Simulation summary

Fr2NaMoI6 in Fm-3m
functional: r²SCAN+U+rVV10 shifted to the HSE06 gap
static refractive index n(0): 2.03
electronic contribution to the dielectric constant: 4.11
refractive index at a wavelength of 589 nm: 2.13
direct-transition absorption onset at α = 1 × 10⁴ cm⁻¹: 3.06 eV
theoretical absorption onset relative to the band gap: 0.50 eV
direct-transition absorption onset at α = 10 × 10⁴ cm⁻¹: 3.32 eV

CH3EuO7S in P41
functional: r²SCAN+rVV10 shifted to the HSE06 gap
static refractive index n(0): 1.75
electronic contribution to the dielectric constant: 3.05
refractive index at a wavelength of 589 nm: 1.86
double refraction at long wavelengths: 0.045
Δn(589 nm): 0.062
Abbe number Vd: 4.4

Bi3O5 in P-1
functional: r²SCAN shifted to the HSE06 gap
static refractive index n(0): 2.38
electronic contribution to the dielectric constant: 5.64
refractive index at a wavelength of 589 nm: 2.60
double refraction at long wavelengths: 0.179
Δn(589 nm): 0.433
direct-transition absorption onset at α = 1 × 10⁴ cm⁻¹: 2.35 eV

SrAgScSe3 in Pnma
functional: r²SCAN shifted to the HSE06 gap
static refractive index n(0): 2.67
electronic contribution to the dielectric constant: 7.11
refractive index at a wavelength of 589 nm: 2.98
double refraction at long wavelengths: 0.068
Δn(589 nm): 0.152
direct-transition absorption onset at α = 1 × 10⁴ cm⁻¹: 2.20 eV

RbTl2SF in P21/m
functional: r²SCAN+rVV10 shifted to the HSE06 gap
static refractive index n(0): 2.47
electronic contribution to the dielectric constant: 6.12
refractive index at a wavelength of 589 nm: 2.82
double refraction at long wavelengths: 0.327
Δn(589 nm): 0.502
direct-transition absorption onset at α = 1 × 10⁴ cm⁻¹: 2.52 eV

Cs2NbNiS4 in Fddd
functional: r²SCAN+rVV10 shifted to the HSE06 gap
static refractive index n(0): 2.08
electronic contribution to the dielectric constant: 4.34
refractive index at a wavelength of 589 nm: 2.18
double refraction at long wavelengths: 0.284
Δn(589 nm): 0.356
direct-transition absorption onset at α = 1 × 10⁴ cm⁻¹: 2.59 eV

NaInPu2Cl8 in P2/m
functional: r²SCAN+rVV10 shifted to the HSE06 gap
static refractive index n(0): 1.80
electronic contribution to the dielectric constant: 3.25
refractive index at a wavelength of 589 nm: 1.85
double refraction at long wavelengths: 0.070
Δn(589 nm): 0.067
direct-transition absorption onset at α = 1 × 10⁴ cm⁻¹: 2.72 eV

Sr10MgRu4O20 in I4/m
functional: r²SCAN shifted to the HSE06 gap
static refractive index n(0): 2.73
electronic contribution to the dielectric constant: 7.45
refractive index at a wavelength of 589 nm: 1.84
double refraction at long wavelengths: 0.705
Δn(589 nm): 0.477
direct-transition absorption onset at α = 1 × 10⁴ cm⁻¹: 1.16 eV